Simulation summary

- tetragonal CuAuPt4 [P4/mmm, tetragonal]: DFT-PBEsol atomic volume 14.8 A^3/atom
- tetragonal ZnAu2Pt [P4/mmm, tetragonal], neutral Zn_Pt, 32 atoms/cell: DFT-PBEsol D(E) averaged from about 0.4 eV below to about 0.4 eV above EF 0.230 states/eV per atom
- monoclinic Al6Ni2Pt3Co [C2/m, monoclinic], Cd_Al (next to 2 Co, 2 Ni and 4 Pt), 1 out of 12: PET-OMat-S (machine-learned potential) (remark: not the ground state) energy of substitution 1.50 eV
- triclinic Al2Ga2In2P3Sb2As [P1, triclinic]: DFT-r2SCAN energy relative to the composition-weighted average of In4Al2P3Sb2As and Ga4Al2P3Sb2As in their R3 forms 30.37 meV/atom
- monoclinic PdFe3Mn2 [C2/m, monoclinic], (010) slab, 3.5 Å slab: DFT-HSE06 magnetic moment per atom 3.01 Bohr magnetons per atom
- hexagonal AuYSi [P-6m2, hexagonal], (11-20) slab, 6.4 Å slab: DFT-r2SCAN surface energy per unit area 1.53 J/m^2
- hexagonal AlCuMg14 [P-6m2, hexagonal]: r2SCAN+D3(BJ) D(E) averaged from about 0.4 eV below to about 0.4 eV above EF 0.316 states/eV per atom
- tetragonal RhScLaSi2 [I-4m2, tetragonal], neutral Rh_Sc, 25 atoms/cell: SCAN+rVV10 D(E) averaged from about 0.4 eV below to about 0.4 eV above EF 0.397 states/eV per atom
- Y2IrPd3Ga4 [P-4m2], Zn substituting for Ga (site 2 of 3), 1 in 12: TM D(E) averaged from about 0.4 eV below to about 0.4 eV above EF 0.550 states/eV per atom
- Ca2PdAu [Cmmm]: DFT-r2SCAN D(E) averaged from about 0.4 eV below to about 0.4 eV above EF 0.436 states/eV per atom, isotropic shear modulus μ (Hill approximation) 24.98 GPa, Young's modulus (Voigt–Reuss–Hill average) 65.42 GPa, Poisson's ratio (Voigt–Reuss–Hill average) 0.309, longitudinal sound velocity vl (polycrystalline) 3.578 km s⁻¹, polycrystalline shear wave velocity 1.880 km s⁻¹
- La4RuCu3 [Pmm2], Au substituting for Cu (next to 7 La and 2 Ru), 1 in 12: vdW-DF3-opt1 D(E) averaged from about 0.4 eV below to about 0.4 eV above EF 0.850 states/eV per atom
- β-ZrSi [Cmcm], (100) surface, 9.3 Å film: DFT-PBEsol E_vac − EF 3.99 eV
- tetragonal ZrHf2C3 [I4/mmm, tetragonal], (110) slab, 9.3 Å slab: DFT-PBEsol surface energy per unit area 1.94 J/m^2
- monoclinic Sc5AsSe5 [C2/m, monoclinic]: mBEEF calculated Eg 0.00 eV
- orthorhombic HgCs2ClBr3 [Immm, orthorhombic], (100) slab, 13.6 Å slab: PBEsol+D3(BJ) VBM depth below vacuum 5.31 eV
- tetragonal CoIr2Ru [P4/mmm, tetragonal], (110) slab, 7.5 Å slab: DFT-PBEsol E_vac − EF 5.30 eV
- tetragonal Mg2BaAs2 [I4/mmm, tetragonal], (100) slab, 17.2 Å slab: TASK VBM depth below vacuum 3.80 eV
- Pd4Sc3Mg2, film with its surfaces parallel to the (0001) planes, ca. 9 Å thick, in the ordered crystal's own setting, outermost Sc sites occupied by Zr: DFT-PBEsol E_vac − EF 2.81 eV
- trigonal MnNaCs2H6 [P-3m1, trigonal], neutral V_H, 30 atoms/cell: DFT-HSE06 calculated gap between the highest occupied and lowest unoccupied levels 1.976 eV, net spin magnetic moment per cell 9 μB, maximum atom-resolved spin moment 3.808 μB
- RhNiP [P31m]: HISS D(E) averaged from about 0.4 eV below to about 0.4 eV above EF 0.252 states/eV per atom
- scheelite lutetium phosphate, neutral V_O, 24-atom supercell, referenced to the pure elements: DFT-PBEsol defect formation enthalpy ΔHf 4.82 eV
- RhPd2In4 [I4/mmm], neutral Pd vacancy, 28-atom cell: DFT (LDA) D(E) averaged from about 0.4 eV below to about 0.4 eV above EF 0.516 states/eV per atom
- cubic GaAuCa2 [Fm-3m, cubic]: MACE-MPA-0 (machine-learned potential) longitudinal sound velocity vl (polycrystalline) 3.385 km s⁻¹, polycrystalline shear wave velocity 1.862 km s⁻¹, ΘD (elastic) 212.2 K
- rhombohedral CuBa2O2F [R-3m, rhombohedral]: HISS calculated largest energy gap near the Fermi level 4.501 eV, calculated gap between the highest occupied and lowest unoccupied levels 4.501 eV